Calculated properties

diamond (C), complex of a substitutional germanium impurity and the carbon self-interstitial, charge -1, spin 1/2, about Cs symmetry, nucleus: C with 4 C at 1.44 to 1.60 Å, 2.26 Å from the atom with the most spin, mean of 2 alike by PBEsol on HSE06 geometries → ¹³C Fermi contact term a 30.4 MHz, dipolar part of the ¹³C hyperfine interaction, (A∥ − A_iso)/2 3.28 MHz, atomic spin population (Voronoi partitioning) 0.028 electrons
4H-SiC (space group P63mc), Be on Si's site next to S on C's site, 4H polytype, charge +1, spin 1/2, on the hexagonal site of Si and the quasi-cubic site of C, about C1 symmetry, nucleus: C with 3 Si at 1.87 Å and 1 Be at 2.08 Å, with the most spin by PBEsol on HSE06 geometries → ¹³C Fermi contact term a 22.9 MHz, dipolar part of the ¹³C hyperfine interaction, (A∥ − A_iso)/2 25.9 MHz, atomic spin population (Voronoi partitioning) 0.275 electrons